Calculated properties

Formula & Case & Theory & Remark & Result \\
\hline
Cu2O(100) with 5.6 bridging OH per nm² (a model of copper's native oxide), carrying the product of O-H* + RuCpEt(CO)2 → O-RuEt(CO)2* + CpH & reaction RuEt(CO)2* + H2 → RuH(CO)2* + C2H6, 1.43 nm² periodic slab, gas held at 10 Pa & transition-state theory on rev-vdW-DF2//r²SCAN+rVV10 & not checked against measurements; its electronic state is in doubt; the path was followed in a higher electronic state; the precursor's own reaction is doubtful & Arrhenius activation energy for product desorption into the gas phase at 250 °C 0.17 eV; base-10 logarithm of the product desorption rate constant in s⁻¹ at 250 °C 12.5 \\
pristine W(110) & reaction WF6 → WF5* + F* at a full inhibitor layer of aniline (bound by aniline → C6H6N* + ½ H2; 2.7 per nm²), less one molecule per cell,, A = 1.48 nm² per cell & rev-vdW-DF2//r²SCAN+rVV10 & not checked against measurements & ΔE‡ relative to the separated reactants -2.73 eV; activation energy E$_a$ referenced to the adsorbed state 0.14 eV; ΔE$_{TS}$, inhibited minus uninhibited surface, each at its best site -1.16 eV; reaction energy from the separated reactants to the adsorbed products -2.87 eV \\
(101) surface of α-cristobalite SiO$_2$ with an areal chlorine density of 4.9 nm⁻² & reaction MoOCl4 → MoOCl3* + Cl* (opening one of the surface's Si-O bonds), A = 1.63 nm² per cell & HSE06-D3(BJ)//r²SCAN+rVV10 & r2SCAN+rVV10 missed its lab check on barriers; a lower path may exist & activation energy E$_a$ referenced to the adsorbed state 3.54 eV; ΔE‡ relative to the separated reactants 2.95 eV \\
a-HfO$_2$ with a surface OH coverage of 6.7 per nm² & reaction O-H* + Hf(NMe2)4 → O-Hf(NMe2)3* + HNMe2 (Hf(NMe2)4 = tetrakis(dimethylamido)hafnium) at a full inhibitor layer of 1-hexyne (bound by BuCCH + OH* → C6H9* + H2O; 5.0 per nm²), less one molecule per cell,, A = 1.19 nm² per cell & rev-vdW-DF2//r²SCAN+rVV10 & not checked against measurements; a surface atom is drawn up, over an unknown barrier; one patch of a glass that a learned potential made & reaction energy from the separated reactants to the adsorbed products 0.15 eV \\
bare Mo(110) & reaction InMe3 → InMe2* + Me* (InMe3 = trimethylindium) at a full inhibitor layer of butanethiol (bound by BuSH → C4H9S* + ½ H2; 5.9 per nm²), 1.54 nm² cell, gas at 10 Pa & transition-state theory on r²SCAN+rVV10 & not checked against measurements; from a constrained structure, not a true saddle; the inhibitors move aside, over an unknown barrier; the top may be a constrained point on the way into the layer; with estimated vibrations & Arrhenius E$_a$ of the reaction from the adsorbed state at 250 °C 2.47 eV; log₁₀ of the Arrhenius prefactor for the surface reaction starting from the adsorbed state, in s⁻¹, at 250 °C 12.1; decadic logarithm of the rate coefficient in s⁻¹ for reaction out of the adsorbed state at 250 °C -11.7; log10 of the reverse rate constant in s⁻¹ at 250 °C 4.5; log10 of forward reaction events per site per second at 250 °C, disregarding the reverse reaction -20.4 \\
clean (100) surface of TiN & reaction InMe3 → C3H8In* + H* (by C-H scission, on the surface's metal atoms; InMe3 = trimethylindium) at a full inhibitor layer of butanethiol (bound by BuSH → C4H9S* + ½ H2; 5.6 per nm²), less one molecule per cell,, A = 1.78 nm² per cell & rev-vdW-DF2//r²SCAN+rVV10 & not checked against measurements; from a constrained structure, not a true saddle; its electronic state is in doubt; the reference layer relaxed to a lower form & activation energy E$_a$ referenced to the adsorbed state 2.77 eV \\
pristine Ru(0001) & tetrakis(dimethylamido)hafnium adsorbed on a full inhibitor layer of octylphosphonic acid (bound by OctPO3H2 → PC8H18O3* + ½ H2; 5.7 per nm²), 1.57 nm² periodic slab, gas held at 10 Pa & transition-state theory on rev-vdW-DF2//r²SCAN+rVV10 & not checked against measurements; with estimated vibrations & base-10 logarithm of the equilibrium fractional coverage of the intact adsorbate at 250 °C, without reactions -11.1 \\
Mo(110), with half a layer of O in threefold hollows (2×1) versus amorphous Si3N4 with 4.3 NH2 and 4.3 NH per nm² & initial uptake of MoF6 with no inhibitor, precursor supplied at 10 Pa & transition-state theory on optB88-vdW//r²SCAN+rVV10 (no better than guessing on published processes) & r2SCAN+rVV10 missed its lab check on sticking probabilities; first steps on ideal surfaces, not a film's selectivity; one patch of a glass that a learned potential made; the slab has a lower form; this approach missed its lab check on selectivity; uptake on O-covered Mo may be too high & decimal logarithm of the uptake-rate ratio O-covered Mo : Si$_3$N$_4$ at 250 °C 0.5 \\
pristine Cu(111) & reaction Ru(dmpd)2 → C14H21Ru* + H* (by C-H scission; Ru(dmpd)2 = bis(2,4-dimethylpentadienyl)ruthenium) at a full inhibitor layer of butanethiol (bound by BuSH → C4H9S* + ½ H2; 6.1 per nm²), less one molecule per cell,, 1.48 nm² periodic slab, gas held at 10 Pa & transition-state theory on rev-vdW-DF2//r²SCAN+rVV10 & not checked against measurements; a higher saddle may lie on the way; a surface atom is drawn up, over an unknown barrier; an unconfirmed saddle; with estimated vibrations & Arrhenius E$_a$ of the reaction from the adsorbed state at 250 °C 3.61 eV; decadic logarithm of the rate coefficient in s⁻¹ for reaction out of the adsorbed state at 250 °C -20.4; log10 of the probability of reaction per gas-surface collision at 250 °C -35.4 \\
pristine Co(0001) & dicarbonyl(cyclopentadienyl)cobalt adsorbed, A = 0.84 nm² per cell & transition-state theory on r²SCAN+rVV10 & - & E$_a$(molecular desorption, 250 °C) in the Arrhenius rate law 2.69 eV; log10 of the prefactor of molecular desorption in s⁻¹ at 250 °C 18.9; log10 of the molecular desorption rate constant in s⁻¹ at 150 °C -13.2; log10 of the molecular desorption rate constant in s⁻¹ at 250 °C -7.0; log10 of the molecular desorption rate constant in s⁻¹ at 350 °C -2.9; log10 of the molecular desorption rate constant in s⁻¹ at 450 °C 0.1 \\
Si(110) surface with each topmost Si atom capped by one hydrogen atom & tetrakis(ethylmethylamido)hafnium adsorbed, A = 1.25 nm² per cell & HSE06-D3(BJ)//r²SCAN+rVV10 & not checked against measurements; crowded by its periodic images & non-dissociative adsorption energy (negative if bound) -0.89 eV \\
distorted cubic TaN(100), bare & reaction Mo(PhEt)2 → C16H19Mo* + H* (by C-H scission, with the H going to the surface's N; Mo(PhEt)2 = bis(ethylbenzene)molybdenum), A = 1.54 nm² per cell & rev-vdW-DF2//r²SCAN+rVV10 & not checked against measurements; a structure isn't fully relaxed; its electronic state is in doubt; the ideal slab's distortion is peculiar to this cell & reaction energy from the separated reactants to the adsorbed products -1.14 eV \\
pristine C54-TiSi$_2$(001) & reaction HfCp(OMe)3 → Hf(OMe)3* + C5H5* (HfCp(OMe)3 = (cyclopentadienyl)trimethoxohafnium), 1.57 nm² periodic slab, gas held at 10 Pa & transition-state theory on r²SCAN+rVV10 & this method missed its lab check on sticking probabilities; a higher saddle may lie on the way; other bonds change too; the product can fall back, so it assumes a further step that takes 1 s; the saddle may be that of another motion; the slab has a lower form; with estimated vibrations & log10(net TOF / s⁻¹) at 150 °C, without competing reactions -3.3; log10(net TOF / s⁻¹) at 250 °C, without competing reactions -2.5; log10(net TOF / s⁻¹) at 350 °C, without competing reactions -2.0; log10(net TOF / s⁻¹) at 450 °C, without competing reactions -1.6 \\
amorphous WO3 with 4.1 OH per nm² (a model of tungsten's native oxide) & reaction Hf(NMe2)4 → HfC8H24N4(H2)* (in which the surface's O-H bond parts, with what it took from the surface in brackets; Hf(NMe2)4 = tetrakis(dimethylamido)hafnium) at a full inhibitor layer of butylphosphonic acid (bound by BuPO3H2 + OH* → PC4H10O3* + H2O; 1.4 per nm²), less one molecule per cell,, 1.46 nm² cell & HSE06-D3(BJ)//r²SCAN+rVV10 & not checked against measurements; one patch of a glass that a learned potential made & reaction energy from the separated reactants to the adsorbed products -4.26 eV \\
amorphous Al2O3 with 7.2 OH per nm² & H2 adsorbed on a full inhibitor layer of butyltrihydroxysilane (bound by Si(nBu)(OH)3 + OH* → SiC4H11O3* + H2O; 3.6 per nm²), 1.11 nm² cell & transition-state theory on r²SCAN+rVV10 & this method missed its lab check on layers' densities and losses; one patch of a glass that a learned potential made; the slab has a lower form & log10 of the prefactor of molecular desorption in s⁻¹ at 250 °C 12.1; log10 of the molecular desorption rate constant in s⁻¹ at 250 °C 12.9; log10 of the molecular desorption rate constant in s⁻¹ at 350 °C 12.8; log10 of the molecular desorption rate constant in s⁻¹ at 450 °C 12.7 \\
NiSi(010) without adsorbates, in the Pnma convention that takes b as the shortest axis & reaction Hf(NMe2)4 → Hf(NMe2)3* + NMe2* (with further changes of bonds; Hf(NMe2)4 = tetrakis(dimethylamido)hafnium), A = 1.13 nm² per cell & r²SCAN+rVV10 & crowded by its periodic images; other bonds change too; the slab has a lower form & Hf–N separation at the saddle point for the bond that breaks 3.55 Å; lower bound for the imaginary normal-mode frequency of the first-order saddle point 109 cm^-1; ZPE contribution to the energy of the transition state measured from the separated reactants 0.15 eV \\